DFT results

Formula, Symmetry, Theory, Result
CsCrGeTe3, P2_1/m, r2SCAN+rVV10, average electron effective mass 0.90 m0
Cr3CoP4, Pm, r2SCAN, elastic tensor component C44 70.5 GPa; elastic tensor component C55 133 GPa; elastic tensor component C66 120 GPa; elastic tensor component C15 7.9 GPa; elastic tensor component C25 -9.2 GPa; elastic tensor component C35 -0.2 GPa